First-principles data

## gas-phase dissociative electron attachment e⁻ + InMe2(PH3) → InMe2⁻ + PH3
PBE0-D3(BJ)//ωB97X-D3(BJ) results
remark: not checked against measurements
thermodynamic threshold energy at 0 K: -0.88 eV

## gas-phase dissociative ionization e⁻ + MoO2Cl(OiPr) → MoOCl(OiPr) + O⁺ + 2 e⁻
B2GP-PLYP-D3(BJ)//ωB97X-D3(BJ) results
remark: not checked against measurements
thermodynamic threshold energy at 0 K: 20.31 eV

## electron-attachment-induced fragmentation of vapor-phase PtCl2(CO)2 into PtCl(CO)2⁻ and neutral Cl
PBE0-D3(BJ)//ωB97X-D3(BJ) results
remark: not checked against measurements
thermodynamic threshold energy at 0 K: 0.27 eV

## gas-phase dissociative ionization e⁻ + GaHMeCl → GaHCl + CH3⁺ + 2 e⁻
PBE0-D3(BJ)//ωB97X-D3(BJ) results
remark: not checked against measurements
thermodynamic threshold energy at 0 K: 13.09 eV

## the gas-phase dissociative ionization e⁻ + GaMe2(NiPr2) → GaMe(NiPr2) + CH3⁺ + 2 e⁻
ωB97M-V//ωB97X-D3(BJ) results
remark: not checked against measurements
thermodynamic threshold energy at 0 K: 13.04 eV

## the gas-phase ion-pair formation e⁻ + PtHMe3 → PtHMe2⁺ + CH3⁻ + e⁻
r²SCAN-D4//ωB97X-D3(BJ) results
remark: not checked against measurements
thermodynamic threshold energy at 0 K: 8.70 eV

## gas-phase ion-pair formation e⁻ + SiCpH → SiCp⁺ + H⁻ + e⁻
ωB97M-V//ωB97X-D3(BJ) results
remark: not checked against measurements
thermodynamic threshold energy at 0 K: 7.16 eV

## gas-phase dissociative electron attachment e⁻ + InMe2(SH) → InMe(SH) + CH3⁻
ωB97M-V//ωB97X-D3(BJ) results
remark: not checked against measurements
thermodynamic threshold energy at 0 K: 2.66 eV

## O⁻ production by DEA to gas-phase SbOBr$_3$ with SbBr$_3$ as the neutral fragment
ωB97M-V//ωB97X-D3(BJ) results
remark: not checked against measurements
thermodynamic threshold energy at 0 K: 0.80 eV

## gas-phase dissociative electron attachment e⁻ + InMe2(PH3) → InMe(PH3) + CH3⁻
B2GP-PLYP-D3(BJ)//ωB97X-D3(BJ) results
remark: not checked against measurements
thermodynamic threshold energy at 0 K: 1.13 eV

## process e⁻ + HfCl$_2$(OH)$_2$ → HfCl$_2$(OH)⁻ + OH (DEA, gas phase)
B2GP-PLYP-D3(BJ)//ωB97X-D3(BJ) results
remark: not checked against measurements
thermodynamic threshold energy at 0 K: 4.70 eV

## the gas-phase dissociative ionization e⁻ + MnBr(CO)3 → Mn(CO)3 + Br⁺ + 2 e⁻
B2GP-PLYP-D3(BJ)//ωB97X-D3(BJ) results
remark: not checked against measurements; spin-contaminated
thermodynamic threshold energy at 0 K: 16.06 eV

## neutral loss of OH on electron ionization of gaseous InH(OH) (products: InH⁺ + OH + 2 e⁻)
r²SCAN-D4//ωB97X-D3(BJ) results
remark: not checked against measurements
thermodynamic threshold energy at 0 K: 10.45 eV

## gas-phase dissociative ionization e⁻ + Ru(allyl)I(CO)2 → Ru(allyl)I(CO)⁺ + CO + 2 e⁻
B2GP-PLYP-D3(BJ)//ωB97X-D3(BJ) results
remark: not checked against measurements
thermodynamic threshold energy at 0 K: 9.44 eV

## gas-phase dissociative ionization e⁻ + B(vinyl)3 → B(vinyl)2⁺ + C2H3 + 2 e⁻
r²SCAN-D4//ωB97X-D3(BJ) results
remark: not checked against measurements
thermodynamic threshold energy at 0 K: 10.63 eV

## Cl⁻ production by DEA to gas-phase ZrCl$_3$(NH$_2$) with ZrCl$_2$(NH$_2$) as the neutral fragment
r²SCAN-D4//ωB97X-D3(BJ) results
remark: not checked against measurements
thermodynamic threshold energy at 0 K: 1.41 eV

## gas-phase ion-pair formation e⁻ + GeCl2(py) → GeCl(py)⁺ + Cl⁻ + e⁻, py: pyridine
PBE0-D3(BJ)//ωB97X-D3(BJ) results
remark: not checked against measurements
thermodynamic threshold energy at 0 K: 6.35 eV

## gas-phase electron-impact dissociative ionization e + TaH$_2$F$_3$ → TaH$_2$F$_2$⁺ + F + 2e
ωB97M-V//ωB97X-D3(BJ) results
remark: not checked against measurements
thermodynamic threshold energy at 0 K: 13.80 eV

## Cl⁻ production by DEA to gas-phase POCl$_3$ with POCl$_2$ as the neutral fragment
B2GP-PLYP-D3(BJ)//ωB97X-D3(BJ) results
remark: not checked against measurements
thermodynamic threshold energy at 0 K: 0.09 eV

## F⁻ production by DEA to gas-phase CFBr$_2$I with CBr$_2$I as the neutral fragment
CCSD(T)//ωB97X-D3(BJ) results
remark: not checked against measurements
thermodynamic threshold energy at 0 K: 0.98 eV

## gas-phase C$_2$H$_4$⁺ formation via e⁻ + AlBr$_3$(C$_2$H$_4$) → AlBr$_3$ + C$_2$H$_4$⁺ + 2e⁻
ωB97M-V//ωB97X-D3(BJ) results
remark: not checked against measurements
thermodynamic threshold energy at 0 K: 10.77 eV

## the gas-phase ion-pair formation e⁻ + HfCpBr3 → HfCpBr2⁺ + Br⁻ + e⁻
r²SCAN-D4//ωB97X-D3(BJ) results
remark: not checked against measurements
thermodynamic threshold energy at 0 K: 7.77 eV

## gas-phase dissociative ionization e⁻ + AlCl2(OtBu) → AlCl2 + OtBu⁺ (rearranged) + 2 e⁻
r²SCAN-D4//ωB97X-D3(BJ) results
remark: not checked against measurements
thermodynamic threshold energy at 0 K: 10.59 eV

## the gas-phase dissociative ionization e⁻ + BiH3 → BiH2⁺ + H + 2 e⁻
r²SCAN-D4//ωB97X-D3(BJ) results
remark: not checked against measurements
thermodynamic threshold energy at 0 K: 10.80 eV

## gas-phase dissociative electron attachment e⁻ + NEtMe2 → NMe2 + C2H5⁻, parent molecule: ethyldimethylamine
ωB97M-V//ωB97X-D3(BJ) results
remark: not checked against measurements
thermodynamic threshold energy at 0 K: 3.50 eV

## gas-phase dissociative ionization e⁻ + AlH2(NHtBu) → AlH(NHtBu)⁺ + H + 2 e⁻
CCSD(T)//ωB97X-D3(BJ) results
remark: not checked against measurements
thermodynamic threshold energy at 0 K: 9.87 eV

## gas-phase ion-pair formation e⁻ + InMe2(OAc) → InMe2⁺ + OAc⁻ + e⁻
PBE0-D3(BJ)//ωB97X-D3(BJ) results
remark: not checked against measurements
thermodynamic threshold energy at 0 K: 7.13 eV

## gas-phase reaction e + CClBr → CCl + Br⁺ + 2e
ωB97M-V//ωB97X-D3(BJ) results
thermodynamic threshold energy at 0 K: 14.27 eV

## gas-phase dissociative electron attachment e⁻ + GaMe3(PH3) → GaMe2(PH3)⁻ + CH3
r²SCAN-D4//ωB97X-D3(BJ) results
remark: not checked against measurements
thermodynamic threshold energy at 0 K: 2.23 eV

## gas-phase dissociative electron attachment e⁻ + Si(NMe2)3(OH) → Si(NMe2)2(OH) + NMe2⁻
B2GP-PLYP-D3(BJ)//ωB97X-D3(BJ) results
remark: not checked against measurements
thermodynamic threshold energy at 0 K: 3.78 eV

## gas-phase dissociative electron attachment e⁻ + Zr(OMe)3(SMe) → Zr(OMe)2(SMe) + OCH3⁻
r²SCAN-D4//ωB97X-D3(BJ) results
remark: not checked against measurements
thermodynamic threshold energy at 0 K: 3.30 eV

## the gas-phase dissociative electron attachment e⁻ + Co(OH)2 → Co(OH)⁻ + OH
PBE0-D3(BJ)//ωB97X-D3(BJ) results
remark: not checked against measurements
thermodynamic threshold energy at 0 K: 3.07 eV